- K4AgAu3C8 (Fmmm): HSE06 hybrid DFT electron effective mass m* 0.41 m₀